DFT results

Calculations on the Ni2Cu(001) surface [I4_1/amd] (film thickness 10.5 Å) with DFT-HSE06 (remark: doubtful: it includes the strain energy of another functional's geometry) yield a surface energy of 0.58 J/m2. With DFT-PBEsol, we obtain for the FeIr2(100) surface [C2/m] (film thickness 9.3 Å) (remark: not the ground state) a surface energy of 3.22 J/m2. Calculations on the Zr2Co2Al(010) surface [Immm] (film thickness 15.6 Å) with OFR2 (remark: doubtful: it includes the strain energy of another functional's geometry) yield a surface energy of 2.17 J/m2. Calculations on the RuCo2Cu(100) surface [I-4m2] (film thickness 5.3 Å) with DFT-HSE06 (remark: doubtful: it includes the strain energy of another functional's geometry) yield a surface energy of 2.04 J/m2.